DFT results

1. Ti₂Fe₃Pt₃ (Pmmm): r2SCAN volumetric mass density 12.62 g/cm³, energy above the convex hull of competing phases 46 meV/atom, cohesive energy 5.64 eV/atom, DOS(EF) 0.44 per eV per atom
2. Li₂CaGeSe₄ (I-42m): AFQMC on cohesion (with the RPA's size correction) AFQMC cohesive energy 3.701 eV/atom, proportion of the cohesion energy arising from correlation effects 36 %
3. Na₂ZrGe₂O₇ (P-1): r2SCAN calculated band-gap energy 4.50 eV
4. CuZn₂AlSe₄ (I-42m): derived from DFT (r2SCAN) energy gap Eg of the r²SCAN calculation used as input to G₀W₀ 1.47 eV
5. C₆H₄P₄N₂F₈ (P-1): r2SCAN+D4 calculated Eg (direct) 4.46 eV
6. K3Cu3As2 (R-3m), (0001) surface: r2SCAN+rVV10 (remark: may be polar) γ_surf 0.53 J/m²
7. (011)-oriented Li₃MoO₄ surface (P-1): r2SCAN γ_surf 0.95 J/m²
8. Fe₂O(PO₄) (C2/c): PBEsol+DMFT at 600 K magnetic-ion share of the DOS at whichever edge of that gap has the smaller share 54 %